Calculated properties

Q: What does PBEsol give for In2AlGaAs3Sb (Amm2) (Amm2 order with 50% unlike pairs)?
A: The energy relative to the Pmm2 order is 8.322 meV/atom.

Task: estimate the LAK result for YSc2AlN4 (C2) (remark: doubtful: it includes the strain energy of another functional's geometry).
Answer: energy relative to the Pmm2 order -43.28 meV/atom